DFT results

TiMo7 (P4/mmm) (-2% biaxial strain in the (001) plane) was studied in EAM (force field) (remark: without LO-TO splitting), where its ω_max(Γ) equals 311 1/cm.
Within r²SCAN+SOC, InZnSr₄ (#123) (+2.4% uniaxial strain along [001]) is found to have an average volume per atom of 39.5 A^3/atom.